Task: estimate the r2SCAN+rVV10 result for the 4H-SiC(000-1) slab whose top C atoms each carry one H, after adsorbing 1.0 O per nm² (0.98 nm^2 surface supercell) (remark: a rebuilt layer, which a real surface needn't reach; on the hexagonally stacked one of this polytype's two terraces).
Answer: mean QTAIM (Bader) atomic charge in the starting surface, surface Si subsequently bonded to 1 added O 2.91 e, post-modification mean Bader charge of surface Si bound to 1 added O 2.95 e, mean Si–C back-bond length before modification, for back bonds that stay intact, surface Si bonded to 1 of the added O 1.879 Å and mean interatomic distance along intact Si–C back bonds in the modified surface, for surface Si binding 1 added O 1.852 Å